{"formula": "O vacancy holding two H in amorphous Ga₂O₃", "xc": "DD-PBE0", "remark": "a learned potential made the glass; not checked against measurements", "standard deviation σ over sites of the smallest single-jump barrier from two H on metal atoms to molecular H₂ in the 0 charge state [eV]": 0.24, "standard deviation among sites of the lowest barrier to a single H jump between cations, q = 0 [eV]": 0.34, "site-to-site standard deviation of the lowest single-hop barrier from two metal-bound H atoms to one metal-bound H and a hydroxyl group in charge state 0 [eV]": 0.36}
{"formula": "the Σ5 (001) twist grain boundary in CsCl-type RuAl", "xc": "PBEsol + Landauer transport", "remark": "the same calculation in r2SCAN missed its lab check on pure metals' clean boundaries; a lower structure may exist", "AR [fΩ m²]": 2.35, "mean electron reflectivity [%]": 75.0, "areal Landauer conductance [×10¹⁵ S/m²]": 0.3190}
{"formula": "reaction [B(OH)₃] + C₂H₄O₂ ⇌ [B(C₂H₃O₂)(OH)₂] + H₂O in aqueous solution", "case": "ligand, in any protonation state: acetate", "xc": "ωB97M-V/C-PCM//B3LYP-D4 with no outer waters", "remark": "not checked against measurements, and ωB97M-V/SMD's mean absolute error on binding constants is 8.1 log units", "log10(Keq) at T = 25 °C": -5.0}
{"formula": "monoclinic hafnia", "case": "Mn_Hf, charge +1, spin 2, about C1 symmetry, nucleus: O with 3 Hf at 2.05 to 2.14 Å, 5.19 Å from the atom with the most spin", "xc": "DD-PBE0 on HSE06 geometries", "remark": "the ground state is unsure; the sign means little, as η is near 1", "¹⁷O quadrupole coupling constant [MHz]": -0.78}
{"formula": "isolated system of one neutral aluminum atom and one neutral vanadium atom", "case": "lowest electronic state found, head-on collision, by centre-of-mass energy", "xc": "scalar-relativistic MP2", "remark": "not checked against measurements", "minimum internuclear distance at a collision energy of 1000 eV [Å]": 0.4298, "minimum internuclear distance at a collision energy of 3000 eV [Å]": 0.2787}
{"formula": "the reaction SiH2I* → SiH2* + I* on Ni-terminated δ-Ni2Si(100) (axes b < a < c)", "xc": "RPBE//rev-vdW-DF2", "remark": "a pose with a barely broken bond is lower", "Ea from the adsorbed reactant [eV]": 0.44}
{"formula": "gas-phase dissociative ionization e⁻ + SiF4(thf) → SiF3(thf) + F⁺ + 2 e⁻", "case": "thf: tetrahydrofuran", "xc": "r2SCAN-D4//ωB97X-D3(BJ)", "remark": "not checked against measurements", "thermochemical reaction threshold ΔE(0 K) [eV]": 24.22}
{"formula": "wurtzite Al0.75Sc0.25N with Ga on 8.33% of the cation sites", "case": "stress-free, one quasi-random Al32Sc12Ga4N48 cell, uniform polarization reversal through the layered hexagonal structure", "xc": "DFT (LDA)", "spontaneous polarization Ps (half the switched charge along c) [μC/cm²]": 118.4}
{"formula": "a-InGaZnO₄ with OH coverage of 6.9 nm⁻²", "case": "surface Ga atom (bonded to 5 O; 4.3 Å below the adsorbate-free surface's top heavy atom) beside intact adsorbed SiF4, coverage 0.86 per nm²", "xc": "r2SCAN on r2SCAN+rVV10 geometries", "remark": "one small patch, and a learned potential made the glass; the surface is metastable, as it has a lower form; a bond of the surface opens", "Bader effective charge of gallium in the ground state [e]": 1.92, "Q_Bader of Ga (final state, incl. core-hole charge) [e]": 2.30}
{"formula": "bare Mo(110)", "case": "C atom (in C3H7Si; bonded to 3 H and C) of reacted Si(nPr)Cl3 (split into C3H7Si (on Mo) and 3 × Cl (on Mo)), coverage 0.89 per nm²", "xc": "RPBE ΔSCF on r2SCAN+rVV10 geometries", "remark": "not checked against measurements; other products may be lower; the hole is probably overscreened in this small cell; a charge-transfer final state, so the main line may lie higher", "core-level C 1s binding-energy shift (relative to C bonded to 3 H and C in gaseous Si(nPr)Cl3, after adding the adsorbate-free surface's work function) [eV]": -1.04}
{"formula": "silicon (Si)", "case": "Mnᵢ, charge 0, spin 3/2, about C3v symmetry", "xc": "r2SCAN on HSE06 geometries", "summed spin population Σρ(Mn) [electrons]": 3.19, "summed spin population Σρ(Si) [electrons]": -0.19}
{"formula": "reaction Ta((CH3)3CN)(NH3)* → Ta((CH3)3CN)* + NH3* on N-terminated ε-TaN(10-11)", "xc": "harmonic transition-state theory on rev-vdW-DF2", "remark": "this method missed its lab check on barriers; the barrier may be too low, as DFT didn't follow the whole path", "base-10 logarithm of the forward reaction rate constant in s⁻¹ at 200 °C": 5.9, "base-10 logarithm of the forward reaction rate constant in s⁻¹ at 300 °C": 7.2, "base-10 logarithm of the forward reaction rate constant in s⁻¹ at 400 °C": 8.1, "log10 of the reverse rate coefficient in s⁻¹ per surface site at 300 °C, for unit coverages of the reacting species": 5.5}